At the SevenNet-0 (machine-learned potential) level, PtPd2NiSi4 (Pm) shows a shear modulus (Hill average) of 31.80 GPa and a Young's modulus (Hill average) of 88.74 GPa. According to DFT (PBEsol), HfZr3O8 (#115) has a lattice constant a of 3.578 Å, a lattice constant c of 10.33 Å, a density of 7.285 g/cm³, a mean distance to the nearest neighbour of 2.072 Å, a shortest distance from O to its first shell of neighbours of 2.064 Å and a longest distance from O to its first shell of neighbours of 2.075 Å. At the TPSS level, BaClBr (#129) shows a calculated smallest direct gap of 4.635 eV. According to DFT (PBEsol), AlV2O4 (#227) (Imma input geometry) (remark: not the ground state) has a net moment of 0.15 μB/atom. At the DFT (PBEsol) level, Zn3S2Se (#156) (+1% biaxial strain parallel to (0001)) shows a volume of 20.5 Å³/atom. According to DFT-LDA, NiCu3 (#221) has a density of states within about 0.2 eV of the Fermi level of 0.523 states/eV per atom and a mean Fermi velocity of 4.519 10⁵ m/s. At the DFT (PBE) level, mercury telluride (HgTe) (#216) shows a bulk modulus of 35 GPa. Experiment gives it a bulk modulus of 47.59 GPa. At the GFN1-xTB (tight binding) level, In3GaN4 (P63mc) shows an energy relative to the Pm structure of -13.54 meV/atom.